## thallium lead fluoride TlPb2F5 (space group I4/mmm)
rev-vdW-DF2 results
lowest optical-branch frequency at the BZ center (negative for an imaginary mode): 34.41 cm⁻¹

## La3Mn2N3P2 (space group I4/mmm)
MACE-MPA-0 (machine-learned potential) results
lowest optical-branch frequency at the BZ center (negative for an imaginary mode): 77.64 cm⁻¹

## plutonium chloride PuCl3 (space group P63/mmc)
SevenNet-l3i5 (machine-learned potential) results
lowest optical-branch frequency at the BZ center (negative for an imaginary mode): 26.89 cm⁻¹

## scheelite-type RbReO4, +1% (100) biaxial strain
r2SCAN results
lowest optical-branch frequency at the BZ center (negative for an imaginary mode): 43.69 cm⁻¹
mean clamped-ion dielectric constant: 2.550
polarization-averaged long-wavelength refractive index: 1.597

## Zr6Ge2N (space group P-31m)
PBEsol results
lowest optical-branch frequency at the BZ center (negative for an imaginary mode): 44.00 cm⁻¹

## MgSc2Fe (space group P4/mmm)
HSE12 results
lowest optical-branch frequency at the BZ center (negative for an imaginary mode): 171.8 cm⁻¹

## magnesium tin antimonide MgSn2Sb2 (space group R-3m)
PET-MAD-S 1.6 (machine-learned potential) results
lowest optical-branch frequency at the BZ center (negative for an imaginary mode): 57.44 cm⁻¹

## calcium arsenide CaAs4 (space group P21/c)
PET-OMAD-S+D3(BJ) (machine-learned potential) results
lowest optical-branch frequency at the BZ center (negative for an imaginary mode): 32.28 cm⁻¹

## WRu2Al8 intermetallic (space group C2/m)
PET-MAD-S 1.6 (machine-learned potential) results
lowest optical-branch frequency at the BZ center (negative for an imaginary mode): 93.29 cm⁻¹

## Sc4Ru2NiGa intermetallic (space group R-3m)
SevenNet-0 (machine-learned potential) results
lowest optical-branch frequency at the BZ center (negative for an imaginary mode): 64.07 cm⁻¹

## LiAg3C4N4S4 (space group P1)
PET-OMAD-S (machine-learned potential) results
lowest optical-branch frequency at the BZ center (negative for an imaginary mode): 28.58 cm⁻¹

## potassium gallium hydride K2GaH5 (space group P4/mmm)
PBEsol results
lowest optical-branch frequency at the BZ center (negative for an imaginary mode): 91.76 cm⁻¹